DFT results

Q: What does PBEsol give for Fe2GaB2 (Cmmm) (compare: mixture)?
A: The volume in PBEsol is 8.96 Å³ per atom, the formation energy in PBEsol is -0.296 eV per atom and the largest moment on an atom in PBEsol is 1.20 μB.

Q: What does PBEsol give for Y4Te4I (#87) (compare: mixture)?
A: The volume in PBEsol is 30.27 Å³ per atom and the formation energy in PBEsol is -1.395 eV per atom.

Task: estimate the PBEsol result for Zr6Y2SrN9 (#12) (compare: mixture).
Answer: volume in PBEsol 12.74 Å³ per atom and formation energy in PBEsol -1.813 eV per atom

Task: estimate the PBEsol result for GeSi8C9 (#156) (compare: mixture).
Answer: volume in PBEsol 10.50 Å³ per atom and formation energy in PBEsol -0.184 eV per atom

Q: What does PBEsol give for SnHgK2S4 (#121) (compare: mixture)?
A: The volume in PBEsol is 25.06 Å³ per atom and the formation energy in PBEsol is -0.751 eV per atom.

Task: estimate the PBEsol result for Ni2CsTe3 (#166) (compare: mixture).
Answer: volume in PBEsol 29.37 Å³ per atom and formation energy in PBEsol -0.394 eV per atom

Task: estimate the PBEsol result for V2Al6ScBe2RbO18 (#166) (compare: mixture).
Answer: volume in PBEsol 11.13 Å³ per atom and formation energy in PBEsol -2.877 eV per atom

Q: What does PBEsol give for Mo4Ge3Si5 (#129) (compare: mixture)?
A: The volume in PBEsol is 13.85 Å³ per atom and the formation energy in PBEsol is -0.458 eV per atom.

Task: estimate the PBEsol result for CaPtSiO5 (P-1) (compare: mixture).
Answer: volume in PBEsol 11.48 Å³ per atom and formation energy in PBEsol -2.104 eV per atom

Task: estimate the PBEsol result for Co4Th7Ge2Si7 (#6) (compare: mixture).
Answer: volume in PBEsol 19.94 Å³ per atom, formation energy in PBEsol -0.782 eV per atom and largest moment on an atom in PBEsol 0.00 μB

Task: estimate the PBEsol result for Ta6Au2C3 (R-3m) (compare: mixture).
Answer: volume in PBEsol 14.27 Å³ per atom and formation energy in PBEsol -0.537 eV per atom

Task: estimate the PBEsol result for Hf4Pd7Zn4 (P-43m) (compare: mixture).
Answer: volume in PBEsol 16.37 Å³ per atom and formation energy in PBEsol -0.585 eV per atom